According to TM, ScAlV2O8 (space group I-4m2) (remark: doubtful: the cell and its end members may not have kept one structure) has a ScVO4–AlVO4 mixing energy (I41/amd endmembers as reference) of 64.45 meV atom⁻¹.
At the PBEsol level, an Ir substitutional on Ru in RuSn2 (space group I4/mcm, No. 140) (1 in 8) shows a DOS within ~0.4 eV of EF of 0.622 states/eV per atom.
At the HSE06 level, a neutral Pt antisite on the Ti site (6-fold site) in Ti6PtGe2 (space group P-62m, No. 189) (27-atom cell, from the pure elements) (remark: doubtful: it includes the strain energy of another functional's geometry) shows a formation energy of -0.45 eV.
At the r²SCAN level, a (110)-oriented surface of V3Au2 (space group I4/mmm, No. 139) (6.5 Å film) shows an E_surf of 1.82 J m⁻².
At the MACE-MPA-0 (machine-learned potential) level, a (100)-oriented surface of In8Sn3 (space group C2/m, No. 12) (10.2 Å film) shows an E_surf of 0.33 J m⁻².
According to LDA, a neutral missing As atom (site 3 of 5) in GaAl7As8 (space group Amm2, No. 38) (64-atom cell, from the pure elements) (remark: doubtful: it includes the strain energy of another functional's geometry) has a formation energy of 4.26 eV.
At the r²SCAN level, a (10-10)-oriented surface of Y3FeAl3Sn2 (space group P-62m, No. 189) (12.4 Å film) shows an E_vac − EF of 3.32 eV.
At the r²SCAN level, IrAgAuZn6 (space group Cm, No. 8) shows a mass density of 11.28 g/cm^3, a mean nearest-neighbour distance of 2.629 Å, a lattice constant a of 8.980 Å, a cell parameter along the b axis of 3.882 Å, a lattice parameter c of 8.156 Å and a cell angle beta (conventional cell) of 113.0 degrees.
According to PBEsol, an Y substitutional on Ba in Ba2SrTi3O9 (space group Cm, No. 8) (1 in 4) has a lattice constant a of 5.585 Å, a cell parameter along the b axis of 16.71 Å, a lattice parameter c of 3.914 Å, an average bond length at the dopant site (12 nearest neighbors) of 2.713 Å and a ΔV/V (per-atom volumes) of -1.784 %.
At the WC level, a (110)-oriented surface of Mg3HfPd4 (space group P4/mmm, No. 123) (4.6 Å film) shows an E_vac − EF of 3.69 eV.
According to r²SCAN, W3Si5C8 (space group Pm, No. 6) has a lattice constant a of 5.610 Å, a cell parameter along the b axis of 3.080 Å and a lattice parameter c of 10.52 Å.
At the r²SCAN level, the (001) surface of MnIr4 (space group I4/m) (7.6 Å film) (remark: not the ground state) shows an E_surf of 2.92 J m⁻².
At the MS1 level, Ca substituting for Ga (site 2 of 2) in SrGa4O7 (space group C2/c) (1 in 8) shows a total magnetization of the cell of 1 μB and a maximum local spin moment of 0.657 μB.
According to r²SCAN, a (010) film of CuInS2 (about 8 Å thick (on the ordered crystal's own axes), with O for the outermost S) has a computed bandgap energy of 0.59 eV.
According to r²SCAN, a (11-20)-oriented surface of CoSb2O6 (space group P-31m, No. 162) (10.4 Å film) (remark: not the ground state) has an E_vac − E_CBM of 6.01 eV.
According to rVV10, WV3Se8 (space group Cm, No. 8) has an average volume per atom of 20.9 Å³ per atom.
At the PBEsol level, Zn2SnSe3S (space group Cm) shows an E_f of -0.52 eV per atom.
At the HSE06 level, a neutral native N interstitial in Ba3RuN3 (space group P6_3/m, No. 176) (28-atom cell, from the pure elements) (remark: doubtful: it includes the strain energy of another functional's geometry) shows a formation energy of 0.06 eV.
At the r²SCAN level, a Ga substitutional on Ti (site 2 of 2) in La4Ti3O12 (space group R-3, No. 148) (1 in 6) shows a total magnetization of the cell of 1 μB and a maximum local spin moment of 0.188 μB.
At the mBEEF level, a (100)-oriented surface of LaRhAsO (space group P4/nmm, No. 129) (6.1 Å film) shows an E_vac − EF of 3.69 eV.
At the PET-OMat-S (machine-learned potential) level, a (11-20)-oriented surface of HgZn2Te3 (space group P3m1, No. 156) (8.8 Å film) shows an E_surf of 0.15 J m⁻².
At the HSEsol level, the (10-10) surface of CdHgS2 (space group R-3m) (5.9 Å film) shows a computed minimum direct band gap of 1.040 eV.
According to r2SCAN+SOC, a (100)-oriented surface of BaIrPdIn2 (space group P4/nmm, No. 129) (9.3 Å film) has a computed bandgap energy of 0.00 eV.
At the r²SCAN level, a (101)-oriented surface of Y2ScCu3 (space group P4/mmm, No. 123) (12.7 Å film) shows a DOS within ~0.2 eV of EF of 0.645 states/eV per atom.
According to BLYP, a (101)-oriented surface of RhGa4 (space group P-42_1c, No. 114) (7.9 Å film) (remark: doubtful: it includes the strain energy of another functional's geometry) has an E_surf of 0.24 J m⁻².
According to CHGNet 0.3.0+D3(BJ) (machine-learned potential), HfZrMo2O10 (space group P-1) has an average volume per atom of 16.1 Å³ per atom.
According to PBEsol, a Br substitutional on Te in Li2PdTeO6 (space group R3, No. 146) (1 in 4) has a ΔE_sub of 6.00 eV.
At the r²SCAN level, a (100)-oriented surface of Ca2In2Bi3 (space group C2/m, No. 12) (8.1 Å film) shows a computed bandgap energy of 0.00 eV.
At the SOGGA level, PtAg4 (space group I4/m, No. 87) shows a DOS within ~0.4 eV of EF of 0.300 states/eV per atom.
At the PET-OMat-S (machine-learned potential) level, PtNi4Cu4 (space group I4/mmm) shows an average volume per atom of 11.8 Å³ per atom.
According to r²SCAN, a (110)-oriented surface of Nb5Mo3 (space group P4/mmm, No. 123) (6.8 Å film) (remark: doubtful) has a DOS within ~0.2 eV of EF of 0.959 states/eV per atom.
According to vdW-DF-cx, a neutral missing Si atom (site 6 of 7) in TaSi7C8 (space group Cm, No. 8) (32-atom cell, from the pure elements) (remark: doubtful: it includes the strain energy of another functional's geometry) has a formation energy of 5.63 eV.